r2SCAN meta-GGA run on ScNiP (scandium nickel phosphide) (space group #62), (010) face, slab thickness = 7.4 Å finished: ionisation energy = 3.9 eV
TASK run on lithium metaplumbate(010) slab (space group #15), slab thickness = 13.9 Å finished: ionisation energy = 5.5 eV
PBEsol+D3 run on Ba2AuSb (barium gold antimonide) (space group #225), (110) face, slab thickness = 5.7 Å finished: ionisation energy = 3.0 eV
MS0 run on B1 Ga1 N1 P1(11-20) slab (space group #156), slab thickness = 6.4 Å finished: ionisation energy = 5.5 eV
HSE12 run on MgMn2F6 (magnesium manganese fluoride) (space group #148), (0001) face, slab thickness = 15.2 Å (remark: doubtful: the cell's symmetry or starting geometry may have kept it from a lower structure) finished: ionisation energy = 8.9 eV
r2SCAN meta-GGA run on Pb3SnSe4 (space group I4/mmm), (100) surface, 6.1 Å film finished: ionisation energy = 4.4 eV
DFT-LDA run on ordered PbS0.2Te0.8(110) slab (space group #12), slab thickness = 8.5 Å finished: ionisation energy = 4.8 eV
r2SCAN+rVV10 run on Fe1 I1 Na1 O6(11-20) slab (space group #149), slab thickness = 7.5 Å finished: ionisation energy = 7.0 eV
HSE06 hybrid DFT run on As2 Ba1 O8 V1(100) slab (space group #12), slab thickness = 4.1 Å finished: ionisation energy = 7.3 eV
HSE06 hybrid DFT run on thallium(I) fluoride(010) slab (space group #59), slab thickness = 8.9 Å finished: ionisation energy = 6.3 eV
r2SCAN meta-GGA run on thallium cobalt trichloride(10-10) slab (space group #194), slab thickness = 5.9 Å finished: ionisation energy = 5.9 eV
HISS+SOC run on half-Heusler LiZnAs (space group F-43m), (110) surface, 8.3 Å film finished: ionisation energy = 4.6 eV
DFT (PBEsol) run on ordered Cd0.5Hg0.5Se(010) slab (space group #8), slab thickness = 8.7 Å finished: ionisation energy = 5.5 eV
HSE06 hybrid DFT run on Bi1 P1 Sr2 Zn1(100) slab (space group #36), slab thickness = 8.8 Å finished: ionisation energy = 3.7 eV
DFT (PBEsol) run on PtTe, (101) film, about 14 Å thick, with Se for the outermost Te finished: ionisation energy = 5.1 eV
HISS run on Hf3 S8 Te2 Zr2, freestanding sheet finished: ionisation energy = 5.8 eV
HSE06 hybrid DFT run on Rb2PdP2 (rubidium palladium phosphide) (space group #63), (100) face, slab thickness = 13.0 Å finished: ionisation energy = 2.7 eV
DFT-LDA run on BaGaAlTe4 (barium gallium aluminum telluride) (space group #125), (100) face, slab thickness = 12.6 Å finished: ionisation energy = 5.4 eV
r2SCAN meta-GGA run on In2Se5 (space group I4/m), (100) surface, 10.9 Å film finished: ionisation energy = 6.2 eV
LAK run on NaSrBi intermetallic (space group #189), (10-10) face, slab thickness = 21.6 Å finished: ionisation energy = 3.1 eV
r2SCAN meta-GGA run on tungsten dinitride(10-11) slab (space group #181), slab thickness = 11.9 Å finished: ionisation energy = 4.9 eV
N12-SX run on Cd3 Mg1 S1 Te3(11-20) slab (space group #156), slab thickness = 6.7 Å finished: ionisation energy = 5.8 eV
DFT (PBEsol) run on Na3HoCl6 (sodium holmium chloride) (space group #14), (001) face, slab thickness = 10.1 Å (remark: doubtful: the cells may be in different spin or electronic states, so their differences needn't come from the stated change) finished: ionisation energy = 6.4 eV
r2SCAN+rVV10 run on Sc2Ag2SnS6 (space group C2/m), (010) surface, 16.7 Å film finished: ionisation energy = 5.3 eV
HSE06 hybrid DFT run on Sr2Sb (space group I4/mmm), (100) surface, 4.9 Å film finished: ionisation energy = 2.4 eV
DFT (PBEsol) run on SrCaCu2P2 (strontium calcium copper phosphide) (space group #164), (11-20) face, slab thickness = 8.0 Å finished: ionisation energy = 3.5 eV
r2SCAN meta-GGA run on Ac1 O1 P1 Zn1(100) slab (space group #129), slab thickness = 14.3 Å finished: ionisation energy = 3.8 eV
MVS run on MgLa2SnO6 (space group R-3), (11-20) surface, 11.4 Å film finished: ionisation energy = 6.3 eV
DFT (PBEsol) run on BiIn3S6 (bismuth indium sulfide) (space group #11), (010) face, slab thickness = 7.7 Å finished: ionisation energy = 6.1 eV
r2SCAN+D3(BJ) run on BSe (space group Fmm2), sheet, 4 layers finished: ionisation energy = 5.4 eV
r2SCAN meta-GGA run on AgZn2BO4 (space group I-42m), (100) surface, 9.5 Å film finished: ionisation energy = 6.6 eV
DFT-LDA run on CaGeO3 (space group R-3), (11-20) surface, 10.3 Å film finished: ionisation energy = 6.2 eV